Calculated properties

otherwise H-covered Si(001)-2×1, strained by +1.5% in its plane, reaction Cl* + H* → HCl(g) (recombinative desorption) at neighbouring atoms of two dimers in one row (Si-Cl and Si-H), 2.44 nm² cell by transition-state theory on RPBE//r2SCAN+rVV10 (remark: r2SCAN+rVV10 missed its lab check on barriers; a lower path may exist; the products lie above the transition state) -> common logarithm of the reaction rate constant over the barrier (s⁻¹) at T = 400 °C -6.0, common logarithm of the reaction rate constant over the barrier (s⁻¹) at T = 600 °C -1.4, common logarithm of the reaction rate constant over the barrier (s⁻¹) at T = 800 °C 1.5, common logarithm of the reaction rate constant over the barrier (s⁻¹) at T = 1000 °C 3.5
hydroxylated α-cristobalite SiO2(101) with 4.9 single silanols per nm², reaction O-GaEt2* + H2O + H2O → O-GaEt(OH)* + C2H6 + H2O (co-reactant's ligand exchange; following O-H* + GaEt3 → O-GaEt2* + C2H6; the grafted Ga is bonded to one O and one OH of the surface), surface supercell of 1.63 nm² by transition-state theory on ωB97M-V//r2SCAN+rVV10 (remark: r2SCAN+rVV10 missed its lab check on barriers) -> log k (base 10, s⁻¹) referenced to the adsorbed state, T = 100 °C -3.0, log k (base 10, s⁻¹) referenced to the adsorbed state, T = 200 °C 0.2, log k (base 10, s⁻¹) referenced to the adsorbed state, T = 300 °C 2.3, log k (base 10, s⁻¹) referenced to the adsorbed state, T = 400 °C 3.8
clean InP(110) surface, reaction Te (adatom) + P (top layer) → Te (top layer) + P (adatom) (an adatom's exchange into the top layer), surface supercell of 1.47 nm² by transition-state theory on rev-vdW-DF2//r2SCAN+rVV10 (remark: not checked against measurements; a lower path may exist) -> common logarithm of the reaction rate constant over the barrier (s⁻¹) at T = 400 °C 1.9, common logarithm of the reaction rate constant over the barrier (s⁻¹) at T = 550 °C 3.8, common logarithm of the reaction rate constant over the barrier (s⁻¹) at T = 700 °C 5.2
(001)-(2×1) surface of Si0.5Ge0.5 strained to silicon (−2.0%), hydrogen-terminated away from the reaction site, reaction SiHCl3(g) → SiHCl2* + Cl* (dissociative adsorption) at the two atoms of one dimer (bare Si and bare Si), surface supercell of 2.36 nm² by transition-state theory on rev-vdW-DF2//r2SCAN+rVV10 (remark: r2SCAN+rVV10 missed its lab check on barriers; one random arrangement of the alloy) -> log k (base 10, s⁻¹) referenced to the adsorbed state, T = 800 °C 10.5, log k (base 10, s⁻¹) referenced to the adsorbed state, T = 1000 °C 10.7
hydroxylated monoclinic HfO2(001) with 7.6 bridging OH/nm², reaction O-Hf(NEtMe)3* + H2O → O-Hf(NEtMe)2(OH)* + HNEtMe (co-reactant's ligand exchange; following O-H* + Hf(NEtMe)4 → O-Hf(NEtMe)3* + HNEtMe; the grafted Hf is bonded to two O and one OH of the surface), surface supercell of 1.06 nm² by transition-state theory on HSE06-D3(BJ)//r2SCAN+rVV10 (remark: r2SCAN+rVV10 missed its lab check on barriers; a higher saddle may lie on the way; the barrier may be largely the molecule's release from another site) -> log k (base 10, s⁻¹) referenced to the adsorbed state, T = 400 °C 6.5
clean AlN(11-20) surface, reaction Mg (adatom) + Al (top layer) → Mg (top layer) + Al (adatom) (an adatom's exchange into the top layer), surface supercell of 1.07 nm² by transition-state theory on RPBE//r2SCAN+rVV10 (remark: not checked against measurements) -> common logarithm of the reaction rate constant over the barrier (s⁻¹) at T = 1100 °C 7.7, common logarithm of the reaction rate constant over the barrier (s⁻¹) at T = 1350 °C 8.5, common logarithm of the reaction rate constant over the barrier (s⁻¹) at T = 1600 °C 9.1
hydroxylated α-Al2O3(0001), with 15.3 bridging OH per nm², reaction O-H* + Mo(NtBu)2(NMe2)2 → O-Mo(NtBu)2(NMe2)* + HNMe2 (first ligand exchange), 1.37 nm² cell by transition-state theory on r2SCAN+rVV10 (remark: this method missed its lab check on barriers) -> log k (base 10, s⁻¹) referenced to the adsorbed state, T = 100 °C 2.5, log k (base 10, s⁻¹) referenced to the adsorbed state, T = 200 °C 4.4, log k (base 10, s⁻¹) referenced to the adsorbed state, T = 300 °C 5.6, log k (base 10, s⁻¹) referenced to the adsorbed state, T = 400 °C 6.4
H-terminated Ge(100)-(2×1) with one H per dimer atom, reaction Ge-H* + MoO2Cl2 → Ge-Cl* + MoHO2Cl (ligand's swap with surface hydrogen), surface supercell of 1.28 nm² by transition-state theory on r2SCAN+rVV10 (remark: not checked against measurements; the products lie above the transition state) -> log k (base 10, s⁻¹) referenced to the adsorbed state, T = 300 °C 4.6, log k (base 10, s⁻¹) referenced to the adsorbed state, T = 400 °C 5.8
bare beta-Si3N4(0001), etch step *NH2 + *NH → *N + NH3(g) (NH3 forming from NH2 and a neighbouring NH; once the site has reacted with 3 HF), cell area 1.50 nm² by transition-state theory on r2SCAN+rVV10 (remark: not checked against measurements; the initial surface may have a lower form; the products lie above the transition state; the surface is metastable, as it has a lower form) -> log10(k [s⁻¹]) of the activated step at 25 °C -2.5, log10(k [s⁻¹]) of the activated step at 250 °C 4.3, log10(k [s⁻¹]) of the activated step at 600 °C 8.0
non-crystalline InGaZnO4 with 6.9 surface OH per nm², reaction O-H* + O-MoO2Cl* → (O)2MoO2* + HCl (later ligand exchange; following O-H* + MoO2Cl2 → O-MoO2Cl* + HCl; the grafted Mo is bonded to one O and one OH of the surface), surface supercell of 1.16 nm² by transition-state theory on ωB97M-V//r2SCAN+rVV10 (remark: r2SCAN+rVV10 missed its lab check on barriers; one patch of a glass that a learned potential made; the products lie above the transition state) -> common logarithm of the reaction rate constant over the barrier (s⁻¹) at T = 100 °C 3.2, common logarithm of the reaction rate constant over the barrier (s⁻¹) at T = 200 °C 5.1, common logarithm of the reaction rate constant over the barrier (s⁻¹) at T = 300 °C 6.4, common logarithm of the reaction rate constant over the barrier (s⁻¹) at T = 400 °C 7.3
clean InN(10-10) surface, reaction Be (adatom) + In (top layer) → Be (top layer) + In (adatom) (an adatom's exchange into the top layer), surface supercell of 1.61 nm² by transition-state theory on rev-vdW-DF2//r2SCAN+rVV10 (remark: not checked against measurements; a carrier lies partly on the slab's underside) -> common logarithm of the reaction rate constant over the barrier (s⁻¹) at T = 400 °C 7.4, common logarithm of the reaction rate constant over the barrier (s⁻¹) at T = 550 °C 8.4, common logarithm of the reaction rate constant over the barrier (s⁻¹) at T = 700 °C 9.1
Nb(110) whose terrace holds 0.8 Cl atoms per nm², etch step *NbCl2 + *Cl → NbCl3(g) (the Nb is an adatom, and takes Cl from the terrace), cell area 1.23 nm² by transition-state theory on RPBE//r2SCAN+rVV10 (remark: not checked against measurements; a higher saddle may lie on the way; the products lie above the transition state; the saddle may be that of another motion) -> log10(k [s⁻¹]) of the activated step at 25 °C 3.5, log10(k [s⁻¹]) of the activated step at 250 °C 7.3, log10(k [s⁻¹]) of the activated step at 600 °C 9.3
Ti(0001) whose terrace holds 0.8 I atoms per nm², etch step *TiI2 + *I → TiI3(g) (the Ti is an adatom, and takes I from the terrace), cell area 1.19 nm² by transition-state theory on RPBE//r2SCAN+rVV10 (remark: not checked against measurements; a higher saddle may lie on the way; its electronic state is in doubt; r2SCAN+rVV10's magnetism here may be an artefact; the products lie above the transition state) -> log10(k [s⁻¹]) of the activated step at 25 °C 10.4, log10(k [s⁻¹]) of the activated step at 250 °C 11.3, log10(k [s⁻¹]) of the activated step at 600 °C 11.7
InP(100)-(2×2), ending in P dimers with one H each, etch step *In + *PH + HF(g) + HF(g) → *In-F + *PH-H + HF(g) (HF splitting its H-F bond over In and PH, with a second HF as the proton's relay), 1.39 nm² cell by transition-state theory on RPBE//r2SCAN+rVV10 (remark: not checked against measurements) -> common logarithm of the elementary-step rate constant in s⁻¹ at 25 °C, referenced to the adsorbed state -1.2, common logarithm of the elementary-step rate constant in s⁻¹ at 250 °C, referenced to the adsorbed state 4.6, common logarithm of the elementary-step rate constant in s⁻¹ at 600 °C, referenced to the adsorbed state 7.8
Ru(0001) whose terrace holds 6.0 Cl atoms per nm², etch step *RuO3 + *Cl → RuO3Cl(g) (the Ru is an adatom, and takes Cl from the terrace), cell area 1.01 nm² by transition-state theory on r2SCAN+rVV10 (remark: not checked against measurements; a higher saddle may lie on the way; the products lie above the transition state; the saddle may be that of another motion) -> log10(k [s⁻¹]) of the activated step at 25 °C -3.6, log10(k [s⁻¹]) of the activated step at 250 °C 3.6, log10(k [s⁻¹]) of the activated step at 600 °C 7.4
otherwise clean (110)-oriented Al0.5Ga0.5As surface, reaction CH3* + H* → CH4(g) (recombinative desorption) at two bonded surface atoms (Ga-CH3 and As-H), surface supercell of 1.36 nm² by transition-state theory on HSE06-D3(BJ)//r2SCAN+rVV10 (remark: r2SCAN+rVV10 missed its lab check on barriers; a higher saddle may lie on the way; one random arrangement of the alloy) -> common logarithm of the reaction rate constant over the barrier (s⁻¹) at T = 400 °C 1.2, common logarithm of the reaction rate constant over the barrier (s⁻¹) at T = 550 °C 3.3, common logarithm of the reaction rate constant over the barrier (s⁻¹) at T = 700 °C 4.8
Mo(110) whose terrace holds 3.6 Cl atoms per nm², etch step *MoCl + *Cl → MoCl2(g) (the Mo is an adatom, and takes Cl from the terrace), cell area 1.12 nm² by transition-state theory on rev-vdW-DF2//r2SCAN+rVV10 (remark: not checked against measurements; a lower path may exist; the products lie above the transition state) -> log10(k [s⁻¹]) of the activated step at 25 °C -1.3, log10(k [s⁻¹]) of the activated step at 250 °C 4.8, log10(k [s⁻¹]) of the activated step at 600 °C 8.0
clean GaN(10-10) with one Al atom substituted at the nearest same-type surface site not bonded to the reaction site, reaction NH3(g) → NH2* + H* (dissociative adsorption; NH2 goes to the Ga atom and H to the N atom) at two bonded surface atoms (bare Ga and bare N), surface supercell of 1.32 nm² by transition-state theory on ωB97M-V//r2SCAN+rVV10 (remark: r2SCAN+rVV10 missed its lab check on barriers; a higher saddle may lie on the way; the adsorbed state is at another site) -> log k (base 10, s⁻¹) referenced to the adsorbed state, T = 700 °C 7.4, log k (base 10, s⁻¹) referenced to the adsorbed state, T = 900 °C 8.4, log k (base 10, s⁻¹) referenced to the adsorbed state, T = 1100 °C 9.1
H/Si(001)-(2×1) with one subsurface Sb atom under the active site, reaction H* + H* → H2(g) (recombinative desorption) at the two atoms of one dimer (Si-H and Si-H), surface supercell of 2.36 nm² by transition-state theory on r2SCAN+rVV10 (remark: this method missed its lab check on barriers; its electronic state is in doubt) -> common logarithm of the reaction rate constant over the barrier (s⁻¹) at T = 400 °C -2.2, common logarithm of the reaction rate constant over the barrier (s⁻¹) at T = 600 °C 1.5, common logarithm of the reaction rate constant over the barrier (s⁻¹) at T = 800 °C 3.8, common logarithm of the reaction rate constant over the barrier (s⁻¹) at T = 1000 °C 5.4
Ta(110) whose terrace holds 4.9 Cl atoms per nm², etch step *TaCl3 + *Cl → TaCl4(g) (the Ta is an adatom, and takes Cl from the terrace), cell area 1.23 nm² by transition-state theory on RPBE//r2SCAN+rVV10 (remark: not checked against measurements; a higher saddle may lie on the way; the products lie above the transition state) -> log10(k [s⁻¹]) of the activated step at 25 °C 4.6, log10(k [s⁻¹]) of the activated step at 250 °C 8.0, log10(k [s⁻¹]) of the activated step at 600 °C 9.8
otherwise H-passivated 4H-SiC(000-1) surface with bilayer-high steps, reaction F* + H* → HF(g) (recombinative desorption) at an atom of a step's edge and a top atom bonded to it (Si-F and C-H), surface supercell of 2.62 nm² by transition-state theory on ωB97M-V//r2SCAN+rVV10 (remark: r2SCAN+rVV10 missed its lab check on barriers; the products lie above the transition state; the saddle may be that of another motion) -> common logarithm of the reaction rate constant over the barrier (s⁻¹) at T = 1100 °C -1.0, common logarithm of the reaction rate constant over the barrier (s⁻¹) at T = 1350 °C 1.4, common logarithm of the reaction rate constant over the barrier (s⁻¹) at T = 1600 °C 3.2
W(110) whose terrace holds 3.5 F atoms per nm², etch step *WOF3 + *F → WOF4(g) (the W is an adatom, and takes F from the terrace), cell area 1.13 nm² by transition-state theory on rev-vdW-DF2//r2SCAN+rVV10 (remark: not checked against measurements; a higher saddle may lie on the way; the products lie above the transition state) -> log10(k [s⁻¹]) of the activated step at 25 °C -4.0, log10(k [s⁻¹]) of the activated step at 250 °C 3.0, log10(k [s⁻¹]) of the activated step at 600 °C 6.7
pristine Ir(111) surface, reaction WF5* → WF4* + F* (further dissociation; following WF6 → WF5* + F*; the grafted W is bonded to three Ir of the surface), surface supercell of 1.02 nm² by transition-state theory on rev-vdW-DF2//r2SCAN+rVV10 (remark: not checked against measurements) -> log10 k (s⁻¹) for barrier crossing from the initial state of the path, 100 °C 9.9, log10 k (s⁻¹) for barrier crossing from the initial state of the path, 200 °C 10.4, log10 k (s⁻¹) for barrier crossing from the initial state of the path, 300 °C 10.8, log10 k (s⁻¹) for barrier crossing from the initial state of the path, 400 °C 11.0
TiN(111), with a full layer of NH in the places of the next N, reaction N-TiCl3* + NH3 → N-TiCl2(NH2)* + HCl (co-reactant's ligand exchange; following N-H* + TiCl4 → N-TiCl3* + HCl; the grafted Ti is bonded to one N and two NH of the surface), surface supercell of 0.93 nm² by transition-state theory on RPBE//r2SCAN+rVV10 (remark: r2SCAN+rVV10 missed its lab check on barriers; a lower path may exist; the products lie above the transition state) -> log k (base 10, s⁻¹) referenced to the adsorbed state, T = 300 °C 1.6, log k (base 10, s⁻¹) referenced to the adsorbed state, T = 400 °C 3.3